Simulation summary

- baddeleyite-type hafnia, C–Lu complex (C_{O}–Lu_{Hf}), charge +2, spin 1/2, on the O site with 3 Hf at a mean 2.08 Å, about C1 symmetry, nucleus: O with 1 C at 1.37 Å, 1 Hf at 2.13 Å and 1 Lu at 2.28 Å, 1.37 Å from the atom with the most spin: r2SCAN on HSE06 geometries (remark: in a test radical the isotropic part was over 25% off the all-electron value) Fermi contact hyperfine coupling a_iso of ¹⁷O -23.3 MHz, ¹⁷O anisotropic HFCC A_aniso (A∥ = A_iso + 2A_aniso) -20.3 MHz
- low-cristobalite SiO2(101) carrying 4.9 single (Q³) SiOH groups per 100 Å², reaction Sn-O-H* + InMe3 → Sn-O-InMe2* + CH4 (next cycle's ligand exchange; following O-H* + SnCl4 → O-SnCl3* + HCl and then O-SnCl3* + H2O → O-SnCl2(OH)* + HCl and then O-SnCl2(OH)* + H2O → O-SnCl(OH)2* + HCl and then O-SnCl(OH)2* + H2O → O-Sn(OH)3* + HCl; the grafted Sn is bonded to one O and one OH of the surface), simulation box cross-sectional area: 1.63 nm2: r2SCAN+rVV10 (remark: the starting surface has a lower form) highest occupied level of the slab relative to the vacuum level before the reaction -7.86 eV, lowest unoccupied orbital energy of the unreacted slab on the vacuum scale -2.91 eV